According to r²SCAN, gadolinium iron oxide (Gd3FeO6) [Cmc2_1] has a frequency of the softest optical mode at the Brillouin-zone center of 74 cm-1.
At the r²SCAN level, magnesium vanadium oxide (Mg2VO3) [P-3m1] shows a frequency of the softest optical mode at the Brillouin-zone center of 213 cm-1.
At the r2SCAN+D4 level, gallium sulfide (GaS2) [P-1] shows a frequency of the softest optical mode at the Brillouin-zone center of 59 cm-1, a highest zone-centre phonon wavenumber with the longitudinal-optical (LO) correction of 475 cm-1 and a largest principal static dielectric constant of 11.81.
At the r2SCAN+U level, strontium iron oxide (Sr3Fe2O5) [Immm] shows a frequency of the softest optical mode at the Brillouin-zone center of 82 cm-1.
At the r2SCAN+U level, lanthanum gadolinium copper oxide (LaGd2CuO6) [P-1] shows a frequency of the softest optical mode at the Brillouin-zone center of 83 cm-1.
According to r2SCAN+rVV10, Cu2BeSiTe4 [I-4] has a frequency of the softest optical mode at the Brillouin-zone center of 63 cm-1, a highest zone-centre phonon wavenumber with the longitudinal-optical (LO) correction of 456 cm-1 and a dielectric factor 1/ε∞ − 1/ε0 in the Fröhlich coupling of 0.00855.
At the r2SCAN+rVV10 level, Cu2CdGeSe2S2 [C2] shows a frequency of the softest optical mode at the Brillouin-zone center of 51 cm-1 and a highest zone-centre phonon wavenumber with the longitudinal-optical (LO) correction of 374 cm-1.
According to r2SCAN+U, cobalt tantalate (CoTa2O6) [P4_2/mnm] has a frequency of the softest optical mode at the Brillouin-zone center of 32 cm-1.